We ran the Bethe-Salpeter equation (on r2SCAN's bands) on L-antimony(III) oxyfluoride (space group Pnma, no. 62) and found that its height of the lowest singlet exciton above the lowest triplet is 582.6 meV and its binding energy of the lowest singlet exciton by the Bethe-Salpeter equation is 0.505 eV.